IrNi4 (space group I4/m) by PET-OMat-S (machine-learned potential) => average volume per atom 11.6 Å³/atom